{"compound": "3C-SiC", "space_group": "F-43m", "system": "C on Si's site next to N on C's site, 3C polytype, charge 0, spin 1/2, about C3v symmetry, nucleus: C with 1 C at 1.56 Å and 3 Si at 1.91 to 1.94 Å, 1.56 Å from the atom with the most spin, mean of 3 alike", "method": "hybrid DFT (HSE06)", "isotropic ¹³C hyperfine coupling a [MHz]": -14.8, "axial ¹³C hyperfine coupling b (A∥ = a + 2b) [MHz]": 0.94, "net spin on the atom (in its Voronoi cell) [electrons]": 0.010, "net s spin on the atom (in its PAW sphere) [electrons]": -0.003, "net p spin on the atom (in its PAW sphere) [electrons]": -0.009}
{"compound": "gas-phase ligand exchange MoH2(EtCp)2 + Al(CH3)3 → MoH(EtCp)2(CH3) + AlH(CH3)2", "method": "ωB97X-D3(BJ)", "Mo-C distance (new bond in the first product) [Å]": 2.23, "Mo-C Mayer bond order (new bond in the first product)": 0.97, "Hirshfeld charge on the Mo in the first product [e]": 0.41, "Al-H distance (new bond in the second product) [Å]": 1.59, "Al-H Mayer bond order (new bond in the second product)": 0.94, "Hirshfeld charge on the Al in the second product [e]": 0.55}
{"compound": "polar orthorhombic HfO2", "space_group": "Pca2_1, No. 29", "system": "C-Mg pair (C_O–Mg_Hf), charge -1, at a 3-fold site of O, C1 symmetry, atom: the defect's C, with 1 O, 3 Hf and 1 Mg as neighbours", "method": "DFT (r2SCAN)", "on-site force constant (stiffest axis, with all other atoms held) [eV/Å²]": 28.2, "on-site force constant (middle axis, with all other atoms held) [eV/Å²]": 13.5, "on-site force constant (softest axis, with all other atoms held) [eV/Å²]": 8.98}
{"compound": "gaseous RuEt(CO)", "system": "name: carbonyl(ethyl)ruthenium", "method": "G0W0@ωB97X-D3(BJ)//ωB97X-D3(BJ)", "remark": "not checked against measurements", "binding energy of occupied level 7 (counted from the highest, with levels of like energy grouped) [eV]": 9.6, "binding energy of occupied level 8 (counted from the highest, with levels of like energy grouped) [eV]": 9.8, "binding energy of occupied level 9 (counted from the highest, with levels of like energy grouped) [eV]": 13.0, "binding energy of occupied level 10 (counted from the highest, with levels of like energy grouped) [eV]": 13.6, "binding energy of occupied level 11 (counted from the highest, with levels of like energy grouped) [eV]": 14.3, "binding energy of occupied level 12 (counted from the highest, with levels of like energy grouped) [eV]": 14.6}